Calculations on chromium replacing tungsten in WMo2 (P-3m1) (Cr doping level: 11.1%) with rev-vdW-DF2 yield an average DOS within approximately ±0.4 eV of the Fermi level of 0.632 states/eV per atom.
With r2SCAN+D3(BJ), we obtain for a neutral Nb-on-W antisite (next to 3 S and 3 Se) in NbWS3Se (P1) (24-atom cell) an average DOS within approximately ±0.4 eV of the Fermi level of 0.459 states/eV per atom.
Calculations on Mg2AgZn (Fm-3m) with PBE+D3 yield an average DOS within approximately ±0.4 eV of the Fermi level of 0.265 states/eV per atom.
With r2SCAN, we obtain for Ga substituting for Sn in CdSnAs2 (R-3m) (1 in 7) an average DOS within approximately ±0.4 eV of the Fermi level of 0.483 states/eV per atom.
With PBEsol, we obtain for gallium replacing silicon in A15 trimolybdenum silicide (on 1 of 8 sublattice sites) an average DOS within approximately ±0.4 eV of the Fermi level of 0.483 states/eV per atom.
With LDA (VWN), we obtain for antimony replacing silicon (12-fold site) in C49 titanium disilicide (Cmcm) (Sb doping level: 25%) an average DOS within approximately ±0.4 eV of the Fermi level of 0.557 states/eV per atom.
With rSCAN, we obtain for nitrogen replacing oxygen (site 1 of 4) in WRe2O9 (P4/mmm) (N doping level: 11.1%) (remark: doubtful) an average DOS within approximately ±0.4 eV of the Fermi level of 0.161 states/eV per atom.
With r2SCAN, we obtain for Al4B4N7As (Pm) an average DOS within approximately ±0.4 eV of the Fermi level of 0.047 states/eV per atom.
Calculations on Ge substituting for Al in C15 CaAl2 (Fd-3m) (1 in 16) with PBEsol yield an average DOS within approximately ±0.4 eV of the Fermi level of 0.483 states/eV per atom.
Calculations on a neutral nickel antisite on the aluminum site (next to 5 Al, 4 Ni and 4 Pt) in IrPtNiAl3 (P4mm) (supercell of 24 atoms) with PBEsol yield an average DOS within approximately ±0.4 eV of the Fermi level of 0.414 states/eV per atom.
With r2SCAN+rVV10, we obtain for IrPtGeSi (Pm) an average DOS within approximately ±0.4 eV of the Fermi level of 0.169 states/eV per atom.
With r2SCAN, we obtain for CsCl-type MgY an average DOS within approximately ±0.4 eV of the Fermi level of 0.962 states/eV per atom.